crystal	symmetry	theory	remark	result
Cu2O3	Fdd2	r2SCAN+rVV10	-	computed least direct gap 0.39 eV
KZn2Po2	P2/c, monoclinic	r2SCAN meta-GGA	-	energy of formation -0.51 eV per atom
MnGa3O6	P1, triclinic	r2SCAN+U	-	computed band gap 1.55 eV
Th2ScP2ON	R3m, rhombohedral	r2SCAN meta-GGA	-	shear modulus 73 GPa; Young's modulus 184 GPa
Ta4Si3	I-43d, cubic	r2SCAN meta-GGA	-	shear modulus 83 GPa; Young's modulus 218 GPa
FeGaB	Cmcm, orthorhombic	r2SCAN meta-GGA	-	largest atomic moment 1.82 μB; magnetisation 0.66 T; size of the spin polarisation at Fermi level 8 %; lead of parallel spins over the best other order 48 meV per magnetic atom
NbO2I	Pnma, orthorhombic	DD-r2SCANH with spin-orbit coupling	-	excess of the least direct gap over the band gap by DD-r2SCANH 0.21 eV
V2O5(10-1) surface	C2/m, monoclinic	r2SCAN+rVV10	perhaps lowered by a distortion	surface energy 0.18 J/m²